DFT results

Compound & Symmetry & Theory & Remark & ΔH$_{mix}$ relative to Y$_4$In$_2$O (P21/m) and Y$_4$Ga$_2$O (P21/m) [meV atom⁻¹] \\
\hline
Y$_4$InGaO & Pm & GAM & doubtful: it includes the strain energy of another functional's geometry & 14.25 \\